When a nanosheet of ScBiTe3 is calculated with DFT-LDA (remark: doubtful), the ionization potential is 6.04 eV.
When a (11-20)-oriented CsYSnCl6 surface (P312, no. 149) (10.8-Å-thick slab) is calculated with HSE12s, the ionization potential is 7.06 eV.
When a nanosheet of AgCrO3F (C2/m, no. 12) (2-layer stack) is calculated with DFT-LDA, the ionization potential is 7.88 eV.
We ran DFT (PBEsol) on a (001)-oriented Sr4GaBi surface (C2/c, no. 15) (12.3-Å-thick slab) and found that its ionization potential is 2.60 eV.
We ran SCAN+rVV10 on a (110)-oriented half-Heusler NaCdAs surface (18.4-Å-thick slab) and found that its ionization potential is 3.75 eV.
When a (11-20)-oriented Na2LiCoH6 surface (P-3m1, no. 164) (7.5-Å-thick slab) is calculated with hybrid DFT (HSE06), the ionization potential is 6.07 eV.
We ran DFT (r2SCAN) on a (100)-oriented MgCd2Hg2S5 surface (Imm2, no. 44) (6.2-Å-thick slab) and found that its ionization potential is 5.69 eV.
We ran DFT (PBEsol) on a (110) film of SnSe (about 8 Å thick, with S for the outermost Se) and found that its ionization potential is 4.54 eV.
We ran hybrid DFT (HSE06) on a (010)-oriented Ba2Au2Sn surface (Immm, no. 71) (6.4-Å-thick slab) and found that its ionization potential is 3.00 eV.
When a (11-20)-oriented KCuCl2 surface (R-3m, no. 166) (9.7-Å-thick slab) is calculated with PBEsol+D3(BJ), the ionization potential is 5.31 eV.
When a (010)-oriented NaSr3Sb2H surface (Immm, no. 71) (12.2-Å-thick slab) is calculated with DFT-LDA, the ionization potential is 2.14 eV.
We ran r2SCAN+rVV10 on a (010)-oriented Ga2NP surface (Cm, no. 8) (8.8-Å-thick slab) and found that its ionization potential is 5.12 eV.
We ran rev-vdW-DF2 on the (11-20) surface of Rb2KRhCl6 (P-3m1) (10.5 Å film) and found that its ionization potential is 5.65 eV.
We ran DFT (PBEsol) on a (10-10)-oriented ScGaN2 surface (R-3m, no. 166) (5.4-Å-thick slab) and found that its ionization potential is 3.56 eV.
We ran DFT (r2SCAN) on a (001)-oriented SnGe2Si2 surface (C2/m, no. 12) (H-passivated thin film, t = 11.0 Å) and found that its ionization potential is 4.63 eV.
We ran DFT (r2SCAN) on a (100)-oriented Ga5PSb4 surface (Imm2, no. 44) (4.2-Å-thick slab) and found that its ionization potential is 5.18 eV.